Within rev-vdW-DF2, Ir(211) with adsorbed cyclo-CH2CH2CH2CHCH is found to have a d_min(C–Ir), adsorbate C to surface Ir of 2.13 Å, a d_min(H–Ir), adsorbate H to surface Ir of 1.92 Å, a C-H bond length of the adsorbed species of 1.17 Å and a max. C-C bond length (adsorbate) of 1.54 Å.